Simulation summary

According to r2SCAN with semicore states, a Ga atom (bonded to 4 O at 1.80 to 1.97 Å) in amorphous Ga-Zn oxide (Ga:Zn = 5:1) (defect-free, quenched sample 7) (remark: such values missed their lab check; a learned potential made the glass) has a ⁷¹Ga C_Q of 25.2 MHz.
At the r2SCAN+rVV10 level, Ga/Y co-doped zinc-blende AlN (4.17% Ga and 4.17% Y, as fractions of cation sites) (zero external stress, random alloy modelled by one Al44Ga2Y2N48 SQS) (remark: not checked against measurements) shows a unit-cell parameter a of 4.407 angstrom.
At the HSE06 hybrid DFT level, F(O)–Cl(O) in monoclinic zirconium oxide (charge +1, spin 1/2, on the O site with 3 Zr at a mean 2.09 Å and the O site with 3 Zr at a mean 2.09 Å, about C1 symmetry, nucleus: Zr with 5 O at 2.11 to 2.21 Å, 1 F at 2.30 Å and 1 Cl at 2.45 Å, with the most spin) (remark: hardly checked against measurements for such a metal; much of the isotropic part may be the PAW potential's error; the isotropic part is numerically unsure by about 3 MHz; the orbital term is left out, and may be large; the isotropic part lacks core polarization) shows a smallest-magnitude principal value of the ⁹¹Zr hyperfine tensor of 67.6 MHz, a ⁹¹Zr principal hyperfine coupling constant of intermediate magnitude of 86.6 MHz and a largest-magnitude principal value of the ⁹¹Zr hyperfine tensor of 118 MHz.
At the r2SCAN+rVV10 level, a free-standing (111) film of 6 cation layers cut from monoclinic (P21/c) ZrO2 (bare, doped with 1 Ge for Zr per 49 Å² cell, dopants in the outermost cation layer) (remark: not checked against measurements; includes a lasting rearrangement of the host; the k-mesh can miss a band edge) shows an ionization energy (IE) on the side nearer the dopant atoms of 7.35 eV, an E_vac − E_VBM at the far surface of 6.95 eV, a dopant-side electron affinity of 3.31 eV, an electron affinity (E_vac − EC), far face of 2.91 eV and a calculated E_gap (counting any surface states) of 4.04 eV.